DFT results

HSE06 gives rhombohedral Ca3SiO5 a calculated band gap of 4.83 eV. WC predicts that TaTiVCu intermetallic (Ama2) (remark: doubtful: it includes the strain energy of another functional's geometry) has an E_mix (ref. Ti2VCu and Ta2VCu, both P42/mmc) of -25.49 meV per atom. r2SCAN+D3(BJ)-ATM gives CdSe (P42/mnm) (remark: doubtful) an ε∞ (isotropic average) of 6.061 and a n∞ (orientational average) of 2.462. Experiment gives CdSe (P63mc) an electronic permittivity of 6.4 and a refractive index of 2.42 (wavelength above 8 um). RPA@r2SCAN gives VGeP (P4/nmm) an enthalpy of formation of -0.33 eV per atom. HSE06 gives TaNiCu4 intermetallic (F-43m) (at the lattice parameters of TaPtCu4) a density of states N(E) averaged over approximately EF ± 0.2 eV of 0.447 states/eV per atom. MACE-MPA-0 (machine-learned potential) gives MoW3Ir2Ni2 intermetallic (Fmm2) a Hill-averaged shear modulus GH of 122.7 GPa, a modulus of elasticity (Hill average) of 324.7 GPa, a highest phonon frequency at q = 0 for the cell used in the calculation of 189.0 cm⁻¹, an E_mix (ref. Mo2IrNi and W2IrNi, both Pmmm) of -1.289 meV per atom, a polycrystalline Poisson's ratio ν (Hill average) of 0.323 and a longitudinal acoustic velocity (polycrystalline average) of 5.284 km/s. LDA gives Li2TeF6 (P-31m) a cell volume per atom of 10.9 Å³ per atom. r2SCAN+SOC gives Pb5S2Se3 (R-3m) (remark: doubtful: it includes the strain energy of another functional's geometry) an enthalpy of formation of -0.57 eV per atom. PET-OMat-S (machine-learned potential) gives MgCdHgSnO4 (Cm) (remark: without LO-TO splitting) a maximum zone-center phonon frequency (no LO-TO splitting) of 545 cm⁻¹. r2SCAN predicts that half-Heusler HfPtGe (F-43m) (5 GPa) has a lowest zone-centre optic mode frequency (negative when imaginary) of 181.9 cm⁻¹, an isotropic average of the lattice thermal conductivity tensor at 300 K of 21.84 W/(m K) and a mean κ_lat of the monoisotopic crystal at T = 300 K of 22.53 W/(m K). r2SCAN gives GeSi5 (I-4m2) a calculated direct gap Eg,dir of 0.786 eV. PBEsol gives Al6As5Sb (P3m1) (+3% biaxial strain in (0001), no Poisson relaxation) a strain energy Es of 20.70 meV per atom and a mean in-plane stress σ∥ (positive = tensile) of 4.375 GPa. r2SCAN predicts that Ac2O2Se (P-3m1) has a cell volume per atom of 23.1 Å³ per atom. HSE06 gives V5Au intermetallic (Cmmm) an enthalpy of formation of -0.06 eV per atom. AM05 gives rocksaline MgMoN2 (-1% [0001] uniaxial strain) a lowest zone-centre optic mode frequency (negative when imaginary) of 126.2 cm⁻¹, an ε∞ (isotropic average) of 11.47 and a n∞ (orientational average) of 3.386. rigid-ion Morse (force field) predicts that TiGeO4 (I-4m2) (-1.2% biaxial strain parallel to (110)) has a lowest zone-centre optic mode frequency (negative when imaginary) of 248.5 cm⁻¹.